RbTlCoBr$_{4}$ in P2$_{1}$/m
functional: r2SCAN+U+rVV10
avg. Bader charge (Rb): 0.85 e
avg. Bader charge (Tl): 0.73 e
avg. Bader charge (Co): 1.05 e
avg. Bader charge (Br): -0.66 e